Simulation summary

Mo₂Ru (space group No. 225) (lattice fixed to that of Mo₂Co) was studied in DFT (PBE), where its density of states N(E) averaged over approximately EF ± 0.2 eV equals 0.976 states/eV per atom and its ⟨vF⟩ equals 4.909 10⁵ m/s.